Computed values

When (La, Ta) co-doped monoclinic ZrO₂ (P21/c) with 3.12% La and 3.12% Ta on the cation sites (zero stress, one Zr₃₀LaTaO₆₄ special quasirandom structure (SQS)) is calculated with PBEsol, the tr(ε^S)/3 (static, relative) is 21.3, the smallest principal static relative permittivity, strain-clamped is 17.3, the intermediate principal static dielectric constant (strain-clamped) is 22.3 and the maximum principal value of the clamped static dielectric tensor (constant strain) is 24.4. We ran r2SCAN-D4//ωB97X-D3(BJ) on the gas-phase dissociative ionization e⁻ + Ni(CO)2(CNMe) → Ni(CO)(CNMe) + CO⁺ + 2 e⁻ (CNMe: methyl isocyanide) (remark: not checked against measurements) and found that its thermochemical threshold at 0 K is 15.61 eV. We ran r²SCAN on GaN (space group P6₃mc, No. 186) (WZ, [21̄1̄3] tension, other σij = 0) and found that its minimum eigenvalue of the acoustic tensor at 17.5% tensile strain is 41.3 GPa. We ran r2SCAN ΔSCF on r2SCAN+rVV10 geometries on a surface Ru atom (bonded to O and 9 Ru, and to I of the adsorbate; 1.1 Å below the adsorbate-free surface's top heavy atom; one of 3 alike) beside reacted HI (split into I (on Ru) and H (on Ru)) on Ru(0001), with a quarter layer of O in hcp hollows (2×2) (coverage 0.99 per nm²) (remark: its lab check passed, but had no case like this; other products may be lower) and found that its Ru 3d5/2 binding energy (referenced to the Fermi level, calibrated to one measured line) is 280.16 eV, its EB(Ru 3d5/2) − EB(substrate Ru 3d5/2) is 0.16 eV, its Ru 3d5/2 BE shift from the substrate line (initial-state part only) is 0.21 eV and its final-state (screening) contribution to the Ru 3d5/2 binding energy shift from the substrate line is -0.05 eV. When interstitial H in amorphous Ga-Zn oxide (Ga:Zn = 1:2) (156-atom sample no. 5) is calculated with r2SCAN + transition-state theory (remark: a learned potential made the glass; not checked against measurements), the DH/DD at 100 °C is 2.7, the DH/DD at 200 °C is 2.2, the DH/DD at 300 °C is 1.9 and the DH/DD at 400 °C is 1.7. When the reaction Co* + 2 Cl* + 2 Hhfac(g) → Co vacancy + Co(hfac)2(g) + 2 HCl(g) at a top Co atom (originally bonded to 5 Cl) on CoCl2(10-14) (1.49 nm² cell) is calculated with rev-vdW-DF2//r2SCAN+rVV10 (remark: r2SCAN+rVV10 missed its lab check on which materials etch; another spin state is close in energy), the overall reaction energy, normalized per atom removed is 1.51 eV. When Gd-doped wurtzite GaN with Gd on 25% of cation sites (zero stress, one Ga₃₆Gd₁₂N₄₈ special quasirandom structure (SQS)) is calculated with r²SCAN (remark: not checked against measurements), the electromechanical coupling coefficient k_t² is 5.6 %. When the reaction Ti-O + H2O → Ti-OH + H-O of one molecule with one Ti-O bond in amorphous SrTiO3 (at one 1.78 Å bond picked as typical, with the attacked Ti bonded to 4 O, and the leaving O to 1 Ti and 3 Sr at angles of 99°, 108° and 133° to the bond) is calculated with r2SCAN+rVV10 (remark: this method missed its lab check on reaction energies; a learned potential made the glass; other bonds change too; the search is unsure in glasses with a metal; the attacked bond doesn't fully break), the reaction energy relative to the gas-phase molecule and the pristine glass (negative = exothermic) is -0.17 eV. We ran LDA on polar orthorhombic (Pca21) HfO2 with Ba on 3.12% of the cation sites and Nb on 6.25% of the cation sites (stress-free, one quasi-random Hf29Nb2BaO64 cell) (remark: not checked against measurements) and found that its B_VRH is 222 GPa and its shear modulus G (VRH) is 111 GPa. When the point defect Oᵢ in 4H-SiC (4H polytype, charge +1, spin 1/2, about Cs symmetry, nucleus: C with 4 Si at 1.87 to 1.90 Å, 3.01 Å from the atom with the most spin, mean of 2 alike) is calculated with HSE06, the ¹³C hyperfine A-tensor eigenvalue closest to zero is 12.7 MHz, the intermediate-magnitude principal value of the ¹³C hyperfine tensor is 13.0 MHz, the ¹³C hyperfine principal value Azz (largest in magnitude) is 21.0 MHz and the core spin-polarisation contribution to the ¹³C Fermi contact term is -2.32 MHz. We ran r²SCAN on an unsaturated bond on a Ga atom bonded to three N atoms, close to the interface of Si₃N₄ on the polar faces of GaN (0.6 Å into the GaN from interface 1, the Ga face, (0001), of GaN against Si3N4, total charge 0, reaction: Ga-H + H′2 → Ga-H′ + HH′) (remark: one path at one site in one model; the H2 is bound to the site; not checked against measurements) and found that its forward activation energy is 0.70 eV. When a trivalent silicon defect bonded to three oxygen atoms near the SiO₂/Si(001) interface in model 2 (2.6 Å into the amorphous SiO2 from interface 1, total charge 0, reaction: Si-H → bare Si + H on a nearby anion) is calculated with r2SCAN + harmonic transition-state theory (remark: one path at one site in one model; the products have a lower arrangement; only H's modes are counted; no tunnelling; the same calculation in HSE06 missed its lab check), the reverse H/D kinetic isotope effect at 125 °C is 4.2 and the reverse H/D kinetic isotope effect at 400 °C is 2.5.